Computed values

- reaction CH2C(CH2)CHO* + O* → CH2C(CH2)CO* + OH* on the Ru(0001) surface: rev-vdW-DF2 d(C–H) at the transition state for the bond being cleaved 1.50 Å, H···O distance in the TS geometry (bond making) 1.28 Å, ν‡ (magnitude of the imaginary frequency, fixed slab) 1523 cm-1, Q_ads^TS (Bader, net) -1.42 e, E_ZPE(TS) − E_ZPE(IS) -0.16 eV
- the reaction CH2OH* → CHOH* + H* on Rh(211): rev-vdW-DF2 d(C–H) at the transition state for the bond being cleaved 1.50 Å, ν‡ (magnitude of the imaginary frequency, fixed slab) 674 cm-1, Q_ads^TS (Bader, net) -0.07 e, E_ZPE(TS) − E_ZPE(IS) -0.15 eV
- surface reaction CH3CH2OH_ads → CH3CHOH_ads + H_ads on Mo(110) with 1.8 × 10¹⁴ cm⁻² of preadsorbed CH2CHCHCH2, cell cross-section 1.12 nm^2: rev-vdW-DF2 d(C–H) at the transition state for the bond being cleaved 1.47 Å, ν‡ (magnitude of the imaginary frequency, fixed slab) 1041 cm-1, Q_ads^TS (Bader, net) -0.42 e, E_ZPE(TS) − E_ZPE(IS) -0.19 eV
- reaction CH2CC* + O* → CHCC* + OH* on the Ir(211) surface: rev-vdW-DF2 d(C–H) at the transition state for the bond being cleaved 1.47 Å, H···O distance in the TS geometry (bond making) 1.19 Å, ν‡ (magnitude of the imaginary frequency, fixed slab) 1500 cm-1, Q_ads^TS (Bader, net) -1.06 e, E_ZPE(TS) − E_ZPE(IS) -0.19 eV